DFT results

Ba2Cu2ZrSe5 [C2/m, No. 12] by HSE => computed least direct gap 0.91 eV, computed band gap with spin-orbit coupling 0.61 eV
Hg2NiTeO6 [R-3, No. 148] by HSE => computed least direct gap 1.92 eV, computed band gap with spin-orbit coupling 1.91 eV, density 9.58 g/cm³, energy above competing phases 70 meV/atom